Simulation summary

According to DFT-r2SCAN, antipolar orthorhombic (Pbca) Hf0.5Zr0.5O2 with Ba on 3.12% of the cation sites and compensating vacancies on 1.56% of the O sites (clamped to the polar phase's (001) plane at +1% biaxial strain, in its own lowest orientation, one quasi-random Zr16Hf15BaO63 cell) (remark: not checked against measurements) has an energy relative to the polar Pca21 film of -17.9 meV per formula unit.
According to DFT (LDA), Sn-substituted ZrO2 (monoclinic, P21/c) with a Sn cation fraction of 6.25% (ε_xx = ε_yy = 0% referred to the polar phase's (001) plane, this phase's own lowest-energy orientation, one SQS realization, Zr30Sn2O64) (remark: not checked against measurements) has an energy relative to the polar Pca21 film of -30.2 meV per formula unit.
At the DFT-r2SCAN level, Al-doped, O-deficient tetragonal HfO2 (P42/nmc) with Al on 12.5% of cation sites and compensating vacancies on 3.12% of O sites (ε_xx = ε_yy = 0% referred to the polar phase's (111) plane, this phase's own lowest-energy orientation, one SQS realization, Hf28Al4O62) (remark: the same calculation in r2SCAN+rVV10 missed its lab check; a more distorted form of the stress-free polar phase is lower; the tetragonal cell is distorted, and is tetragonal only on average) shows an energy relative to the polar Pca21 film of -50.2 meV per formula unit.
At the r2SCAN+rVV10 level, monoclinic (P21/c) Hf0.5Zr0.5O2 with uncompensated vacancies on 3.12% of the O sites (clamped to the polar phase's (001) plane at -2% biaxial strain, in its own lowest orientation, one quasi-random Hf16Zr16O62 cell) (remark: not checked against measurements) shows an energy relative to the polar Pca21 film of -23.2 meV per formula unit.
At the HSE06 on r2SCAN+rVV10 geometries level, monoclinic (P21/c) HfO2 with Ce on 6.25% of the cation sites (clamped to the polar phase's (001) plane at +1% biaxial strain, in its own lowest orientation, one quasi-random Hf30Ce2O64 cell) (remark: not checked against measurements) shows an energy relative to the polar Pca21 film of -47.2 meV per formula unit.
At the DFT-r2SCAN level, antipolar orthorhombic (Pbca) HfO2 with Y on 6.25% of the cation sites and Ta on 6.25% of the cation sites (clamped to the polar phase's (001) plane at 0% biaxial strain, in its own lowest orientation, one quasi-random Hf28Y2Ta2O64 cell) (remark: not checked against measurements) shows an energy relative to the polar Pca21 film of -13.4 meV per formula unit.
At the r2SCAN+rVV10 level, N-substituted o-ZrO2 (Pca2₁, polar) with N on 3.12% of anion sites and compensating vacancies on 1.56% of O sites (in-plane lattice fixed to that of the (001)-oriented polar phase under +2% biaxial strain, own lowest-energy orientation, Zr32O61N2 supercell) (remark: not checked against measurements) shows an energy relative to the polar Pca21 film of -15.1 meV per formula unit.
According to r2SCAN+rVV10, tetragonal (P42/nmc) Hf0.5Zr0.5O2 with Be on 3.12% of the cation sites and compensating vacancies on 1.56% of the O sites (clamped to the polar phase's (001) plane at -2% biaxial strain, in its own lowest orientation, one quasi-random Zr16Hf15BeO63 cell) (remark: this method missed its lab check) has an energy relative to the polar Pca21 film of 13.3 meV per formula unit.
According to DFT-PBEsol, barium-doped Hf0.5Zr0.5O2, antipolar orthorhombic phase (Pbca), 6.25% of cation sites doped, 3.12% of oxygen sites vacant as compensation (ε_xx = ε_yy = +2% referred to the polar phase's (001) plane, this phase's own lowest-energy orientation, one SQS realization, Hf15Zr15Ba2O62) (remark: not checked against measurements) has an energy relative to the polar Pca21 film of -36.7 meV per formula unit.
At the DFT (LDA) level, La/Ta-codoped ZrO2 in the antipolar Pbca phase, 6.25 cation% La and 6.25 cation% Ta (ε_xx = ε_yy = -2% referred to the polar phase's (001) plane, this phase's own lowest-energy orientation, one SQS realization, Zr28La2Ta2O64) (remark: not checked against measurements) shows an energy relative to the polar Pca21 film of -42.7 meV per formula unit.
At the r2SCAN+rVV10 level, magnesium-doped Hf0.5Zr0.5O2, antipolar orthorhombic phase (Pbca), 3.12% of cation sites doped, 1.56% of oxygen sites vacant as compensation (ε_xx = ε_yy = +1% referred to the polar phase's (001) plane, this phase's own lowest-energy orientation, one SQS realization, Zr16Hf15MgO63) (remark: not checked against measurements) shows an energy relative to the polar Pca21 film of -17.5 meV per formula unit.
At the DFT-r2SCAN level, Sc-substituted m-phase HfO2 (P21/c) with a Sc cation fraction of 6.25% and a compensating O-vacancy fraction of 1.56% (ε_xx = ε_yy = +1% referred to the polar phase's (001) plane, this phase's own lowest-energy orientation, one SQS realization, Hf30Sc2O63) (remark: not checked against measurements) shows an energy relative to the polar Pca21 film of -56.1 meV per formula unit.
At the r2SCAN+rVV10 level, Gd-doped, O-deficient tetragonal HfO2 (P42/nmc) with Gd on 12.5% of cation sites and compensating vacancies on 3.12% of O sites (ε_xx = ε_yy = -2% referred to the polar phase's (001) plane, this phase's own lowest-energy orientation, one SQS realization, Hf28Gd4O62) (remark: this method missed its lab check; the tetragonal cell is distorted, and is tetragonal only on average) shows an energy relative to the polar Pca21 film of -18.0 meV per formula unit.
According to DFT (LDA), Er-doped, O-deficient tetragonal Hf0.5Zr0.5O2 (P42/nmc) with Er on 6.25% of cation sites and compensating vacancies on 1.56% of O sites (ε_xx = ε_yy = -2% referred to the polar phase's (001) plane, this phase's own lowest-energy orientation, one SQS realization, Hf15Zr15Er2O63) (remark: the same calculation in r2SCAN+rVV10 missed its lab check) has an energy relative to the polar Pca21 film of -10.1 meV per formula unit.
At the DFT (LDA) level, antipolar orthorhombic (Pbca) Hf0.5Zr0.5O2 with Sr on 6.25% of the cation sites and compensating vacancies on 3.12% of the O sites (clamped to the polar phase's (001) plane at -2% biaxial strain, in its own lowest orientation, one quasi-random Hf15Zr15Sr2O62 cell) (remark: not checked against measurements) shows an energy relative to the polar Pca21 film of -51.0 meV per formula unit.
According to DFT-r2SCAN, the polar Pca2₁ phase of HfO2 with 6.25 cat.% Sr and compensating vacancies on 3.12% of O sites (ε_xx = ε_yy = 0% referred to the polar phase's (001) plane, this phase's own lowest-energy orientation, one SQS realization, Hf30Sr2O62) (remark: not checked against measurements) has an energy relative to the polar Pca21 film of 0.0 meV per formula unit.
At the r2SCAN+rVV10 level, Y-doped, O-deficient tetragonal Hf0.5Zr0.5O2 (P42/nmc) with Y on 12.5% of cation sites and compensating vacancies on 3.12% of O sites (ε_xx = ε_yy = +2% referred to the polar phase's (001) plane, this phase's own lowest-energy orientation, one SQS realization, Hf14Zr14Y4O62) (remark: this method missed its lab check; the tetragonal cell is distorted, and is tetragonal only on average) shows an energy relative to the polar Pca21 film of 13.9 meV per formula unit.
At the HSE06 on r2SCAN+rVV10 geometries level, polar orthorhombic (Pca21) ZrO2 with Ce on 6.25% of the cation sites (clamped to the polar phase's (001) plane at +3% biaxial strain, in its own lowest orientation, one quasi-random Zr30Ce2O64 cell) (remark: not checked against measurements) shows an energy relative to the polar Pca21 film of -21.3 meV per formula unit.
According to DFT-PBEsol, antipolar orthorhombic (Pbca) HfO2 with Al on 6.25% of the cation sites and Ta on 6.25% of the cation sites (clamped to the polar phase's (001) plane at -2% biaxial strain, in its own lowest orientation, one quasi-random Hf28Al2Ta2O64 cell) (remark: not checked against measurements) has an energy relative to the polar Pca21 film of -17.3 meV per formula unit.
According to DFT-PBEsol, polar orthorhombic (Pca21) ZrO2 with Y on 6.25% of the cation sites and Nb on 6.25% of the cation sites (clamped to the polar phase's (001) plane at +2% biaxial strain, in its own lowest orientation, one quasi-random Zr28Y2Nb2O64 cell) (remark: not checked against measurements) has an energy relative to the polar Pca21 film of -9.9 meV per formula unit.
At the HSE06 on r2SCAN+rVV10 geometries level, tetragonal (P42/nmc) Hf0.5Zr0.5O2 with Ga on 12.5% of the cation sites and compensating vacancies on 3.12% of the O sites (clamped to the polar phase's (001) plane at -2% biaxial strain, in its own lowest orientation, one quasi-random Hf14Zr14Ga4O62 cell) (remark: the same calculation in r2SCAN+rVV10 missed its lab check; the tetragonal cell is distorted, and is tetragonal only on average) shows an energy relative to the polar Pca21 film of -38.3 meV per formula unit.
At the r2SCAN+rVV10 level, Nd-substituted m-phase ZrO2 (P21/c) with a Nd cation fraction of 6.25% and a compensating O-vacancy fraction of 1.56% (ε_xx = ε_yy = 0% referred to the polar phase's (001) plane, this phase's own lowest-energy orientation, one SQS realization, Zr30Nd2O63) (remark: not checked against measurements) shows an energy relative to the polar Pca21 film of -10.1 meV per formula unit.
According to r2SCAN+rVV10, Ti-doped Pbcn Hf0.5Zr0.5O2 (12.5 cat.% Ti) (ε_xx = ε_yy = -2% referred to the polar phase's (001) plane, this phase's own lowest-energy orientation, one SQS realization, Hf14Zr14Ti4O64) (remark: not checked against measurements) has an energy relative to the polar Pca21 film of 6.3 meV per formula unit.
According to DFT-PBEsol, gadolinium-doped ZrO2, antipolar orthorhombic phase (Pbca), 12.5% of cation sites doped, 3.12% of oxygen sites vacant as compensation (ε_xx = ε_yy = 0% referred to the polar phase's (001) plane, this phase's own lowest-energy orientation, one SQS realization, Zr28Gd4O62) (remark: not checked against measurements; a more distorted form of the stress-free polar phase is lower) has an energy relative to the polar Pca21 film of -11.8 meV per formula unit.
According to HSE06 on r2SCAN+rVV10 geometries, N-substituted o-Hf0.5Zr0.5O2 (Pca2₁, polar) with N on 3.12% of anion sites and compensating vacancies on 1.56% of O sites (ε_xx = ε_yy = 0% referred to the polar phase's (111) plane, this phase's own lowest-energy orientation, one SQS realization, Hf16Zr16O61N2) (remark: not checked against measurements) has an energy relative to the polar Pca21 film of 0.0 meV per formula unit.
According to DFT-r2SCAN, ZrO2 with the monoclinic P21/c crystal structure (ε_xx = ε_yy = +2% referred to the polar phase's (011) plane, this phase's own lowest-energy orientation) (remark: not checked against measurements) has an energy relative to the polar Pca21 film of 23.7 meV per formula unit.
According to r2SCAN+rVV10, the polar Pca2₁ phase of ZrO2 with 6.25 cat.% In and compensating vacancies on 1.56% of O sites (ε_xx = ε_yy = 0% referred to the polar phase's (111) plane, this phase's own lowest-energy orientation, one SQS realization, Zr30In2O63) (remark: not checked against measurements) has an energy relative to the polar Pca21 film of 0.0 meV per formula unit.
According to DFT-r2SCAN, Zn-substituted m-phase Hf0.5Zr0.5O2 (P21/c) with a Zn cation fraction of 3.12% and a compensating O-vacancy fraction of 1.56% (ε_xx = ε_yy = -2% referred to the polar phase's (111) plane, this phase's own lowest-energy orientation, one SQS realization, Zr16Hf15ZnO63) (remark: not checked against measurements; the monoclinic phase is strongly distorted) has an energy relative to the polar Pca21 film of -5.3 meV per formula unit.
At the r2SCAN+rVV10 level, yttrium-doped HfO2, antipolar orthorhombic phase (Pbca), 6.25% of cation sites doped, 1.56% of oxygen sites vacant as compensation (ε_xx = ε_yy = +2% referred to the polar phase's (111) plane, this phase's own lowest-energy orientation, one SQS realization, Hf30Y2O63) (remark: not checked against measurements) shows an energy relative to the polar Pca21 film of -10.0 meV per formula unit.
According to DFT (LDA), the tetragonal polymorph of Hf0.5Zr0.5O2 (P42/nmc) with 6.25% of its cation sites taken by La and 6.25% by Ta (ε_xx = ε_yy = -2% referred to the polar phase's (001) plane, this phase's own lowest-energy orientation, one SQS realization, Hf14Zr14La2Ta2O64) (remark: the same calculation in r2SCAN+rVV10 missed its lab check) has an energy relative to the polar Pca21 film of -1.2 meV per formula unit.
According to r2SCAN+rVV10, Ce-substituted Hf0.5Zr0.5O2 (monoclinic, P21/c) with a Ce cation fraction of 12.5% (ε_xx = ε_yy = -2% referred to the polar phase's (001) plane, this phase's own lowest-energy orientation, one SQS realization, Hf14Zr14Ce4O64) (remark: not checked against measurements; the monoclinic phase is strongly distorted) has an energy relative to the polar Pca21 film of -3.2 meV per formula unit.
At the HSE06 on r2SCAN+rVV10 geometries level, La-substituted m-phase ZrO2 (P21/c) with a La cation fraction of 6.25% and a compensating O-vacancy fraction of 1.56% (ε_xx = ε_yy = -3% referred to the polar phase's (111) plane, this phase's own lowest-energy orientation, one SQS realization, Zr30La2O63) (remark: not checked against measurements) shows an energy relative to the polar Pca21 film of 14.2 meV per formula unit.